transition-state theory on rev-vdW-DF2//r²SCAN+rVV10 predicts that (cyclopentadienyl)tris(dimethylamido)hafnium adsorbed on a full inhibitor layer of trichloro(propyl)silane (bound by Si(nPr)Cl3 + H* → SiC3H7Cl2* + HCl; 2.5 per nm²) on non-crystalline HfO2 with 6.7 surface OH groups per square nanometer (1.19 nm² supercell, gas pressure 10 Pa) (remark: not checked against measurements; one patch of a glass that a learned potential made; with estimated vibrations) has a log10 of the equilibrium fractional coverage by the intact molecule at 250 °C, ignoring reactions of -9.1. LAK + Landauer transport predicts that the MnP-type NiSi(010) / one sheet of graphene / MnP-type NiSi(010) junction (listed from the bottom up, matched at 3:16:3 surface cells, strained by up to 1.9%, each crystal's close-packed rows turned from the last one's by 10° then 10°, taking the sheet's zigzag rows) (remark: the same calculation in r2SCAN missed its lab check on sharp joins of pure metals; an idealized interface; may not be converged; a lower structure may exist) has a specific resistance (resistance × area) of 5.11 fΩ m², a 1 − T̄ (T̄ = mean electron transmission probability) of 74.0 % and a conductance per area from the Landauer formula of 0.1447 ×10¹⁵ S/m². PBEsol gives the band of the Si-O stretch of OH bonded to Hf and Si (mixed with the motion of the slab's own bonds; one mode per cell) at the reacting site after the step O-H* + Hf(OMe)4 → O-Hf(OMe)3* + MeOH on OH-terminated α-cristobalite SiO2(101) with 4.9 single Si-OH groups per nm² (A_cell = 1.6 nm²) (remark: the product may have lower forms) an average bond length for the stretching mode of 1.672 Å. transition-state theory on optB88-vdW//r²SCAN+rVV10 gives the reaction Ru(chd)(CO)3 → Ru(chd)(CO)2* + CO* (Ru(chd)(CO)3 = tricarbonyl(1,3-cyclohexadiene)ruthenium) on pristine Mo(110) (1.12 nm² supercell, gas pressure 10 Pa) (remark: r2SCAN+rVV10 missed its lab check on sticking probabilities; the product can fall back, so it assumes a further step that takes 1 s) a log10(net TOF / s⁻¹) at 150 °C, without competing reactions of 1.7, a log10(net TOF / s⁻¹) at 250 °C, without competing reactions of 1.5, a log10(net TOF / s⁻¹) at 350 °C, without competing reactions of 1.3 and a log10(net TOF / s⁻¹) at 450 °C, without competing reactions of 1.2.